Computed values

Calculations on the dissociation of adsorbed (CH₃)₃CNH₂ to adsorbed CH₃C(CH₂)(CH₃)NH₂ and H on Ir(111) with 3.1 preadsorbed acetylacetonate ligands per nm² (1.61 nm² cell, acac: acetylacetonate) with RPBE//rev-vdW-DF2 (remark: the layer has a lower arrangement that the search missed; the layer rearranges into a higher form than its reference, and a lower one may exist; the search may have missed a lower arrangement of the layer; any barrier to entering the layer is left out) yield an ETS relative to the gas-phase reactant of 2.88 eV.
Calculations on one impact of a neutral 25 eV Ne atom on bare W(110) (incident along the normal, aimed at a point 0.1 Å from the highest W atom, on a line that passes 0.10 Å from W at the top and 1.48 Å from W 2.1 Å below the top, slab at 0 K) with r²SCAN molecular dynamics (remark: not checked against measurements; one trajectory, not a mean) yield a residual broken-bond count in the slab of 0.00.
Calculations on SiHCl₂ on iPr-dad-precovered Ni/Si-terminated NiSi(111) (0.6 iPr-dad/nm²) (1.54 nm² cell, iPr-dad: 1,4-diisopropyl-1,4-diazabutadiene) with RPBE//rev-vdW-DF2 (remark: the same calculation in rev-vdW-DF2 missed its lab check on clean surfaces) yield a formation energy E_f with respect to gaseous HCl, SiH₄ and H₂ of -1.92 eV.
Calculations on a Rh_Hf center in HfO₄Zr (Pc, no. 7) (polar orthorhombic phase, Hf and Zr in alternate (001) planes, charge +1, spin 1, about C1 symmetry, nucleus: O with 1 Rh at 2.04 Å, 2 Zr at 2.14 to 2.27 Å and 1 Hf at 2.40 Å, 2.04 Å from the atom with the most spin) with DD-PBE0 on HSE06 geometries yield a ¹⁷O isotropic hyperfine coupling constant of -8.44 MHz, an anisotropic ¹⁷O hyperfine coupling constant b (A∥ = a + 2b) of -7.12 MHz, an e²qQ/h for ¹⁷O of -5.06 MHz and a net unpaired spin inside the atomic Voronoi polyhedron of 0.079 electrons.
Calculations on the Sn_Si–Zn_Si center in diamond cubic Si (total magnetic moment 0 μB for q = 0 and 1 μB for q = -1) with HISS (remark: from an extrapolated curve; such barriers missed their lab check, and real ones can be far lower) yield a classical electron-capture energy barrier from the crossing of the configuration-coordinate curves, initial charge 0 of 0.90 eV.
Calculations on the Sc_Hf–Cuᵢ center in monoclinic HfO₂ (charge +1, spin 1/2, about C1 symmetry, nucleus: Cu with 4 O at 1.90 to 1.93 Å, 1 Sc at 2.51 Å and 1 Hf at 2.59 Å, part of the defect and with the most spin) with HSE06 (remark: transition-metal guests' couplings missed their lab check; much of the isotropic part may be the PAW potential's error; the orbital term is left out, and may be large) yield a Fermi contact contribution to the ⁶³Cu hyperfine coupling of -368 MHz.
With r²SCAN on r²SCAN+rVV10 geometries, we obtain for one triplet O2 molecule in amorphous TiO2 (at one cell's lowest site, centred 1.99 Å from the nearest atom of the undisturbed glass, closest contact O to O 2.39 Å) (remark: not checked against measurements; a learned potential made the glass; the search can miss sites where the gas takes an electron or reacts) an insertion energy (from the gas phase, negative when bound) of 1.17 eV.
With binary-encounter-Bethe (BEB) theory on Hartree-Fock orbitals with an ωB97M-V threshold, we obtain for gaseous Hf(OMe)4(NMe3) (name: tetramethoxo(trimethylamine)hafnium) (remark: not checked against measurements) an electron-impact ionisation rate coefficient for Maxwellian electrons at kT = 2 eV of 6.5e-16 m³/s, an electron-impact ionisation rate coefficient for Maxwellian electrons at kT = 3 eV of 5.3e-15 m³/s, an electron-impact ionisation rate coefficient for Maxwellian electrons at kT = 5 eV of 3.6e-14 m³/s and an electron-impact ionisation rate coefficient for Maxwellian electrons at kT = 10 eV of 2e-13 m³/s.
With r2SCAN, we obtain for a Zn atom (bonded to 4 O; 2.46 Å from the defect) at an O vacancy holding two H (charge +2; as one H on metal and a hydroxyl; the missing O was bonded to 1 Ga and 3 Zn; nearest metals Ga at 1.8 Å, Zn at 1.9 Å, Zn at 2.5 Å, Ga at 3.2 Å and Zn at 3.2 Å) in gallium zinc oxide (amorphous, 1 Ga per 5 Zn) (remark: not checked against measurements; a learned potential made the glass; without the cell's charged background, about 0.2 eV higher per unit of positive charge; with the core hole its sign may differ) a ΔEB(Zn 1s, initial state) with respect to the pristine-film Zn average of 0.43 eV and an initial-state Zn 1s core-level binding energy shift relative to the same atom in the defect-free structure of 0.66 eV.
Calculations on a Nᵢ center in MgSe₈Zn₇ (F4̄3m, no. 216) (alloy with ordered site occupancies) with r²SCAN with HSE06 band edges (remark: a lower state may be missing) yield a ZPL for capture of a valence-band hole (initial charge state -1) of 1.70 eV, a lattice reorganization energy λ (h⁺ capture, initial q = -1) of 0.79 eV, an avg. phonon energy (h⁺ capture at q = -1) of 26 meV, a classical hole capture barrier from the configuration coordinate diagram (initial charge -1) of 0.26 eV and a photoluminescence linewidth at 300 K for recombination of a valence-band hole with the defect in charge state -1 of 0.50 eV.
Calculations on Hg on In's site in bixbyite In2O3 (Ia-3) (charge 0, spin 1/2, on the In site with 6 O at a mean 2.19 Å, about C2 symmetry, nucleus: In with 6 O at 2.13 to 2.23 Å, 2.21 Å from the atom with the most spin, mean of 2 alike) with HSE06 (remark: the isotropic part lacks core polarization) yield a ¹¹⁵In hyperfine A-tensor eigenvalue with the smallest absolute value of -38.4 MHz, an intermediate-magnitude principal value of the ¹¹⁵In hyperfine tensor of -41.5 MHz and a ¹¹⁵In hyperfine A-tensor eigenvalue with the largest absolute value of -42.1 MHz.
Calculations on the gas-phase ion-pair formation e⁻ + Ru(CO)(tBu-dad) → Ru(CO)⁺ + tBu-dad⁻ + e⁻ (tBu-dad: 1,4-di-tert-butyl-1,4-diazabutadiene) with ωB97M-V//ωB97X-D3(BJ) (remark: not checked against measurements; far from the other functionals; a ground state's spin is unsure) yield a thermodynamic energy threshold E_thr at 0 K of 9.67 eV.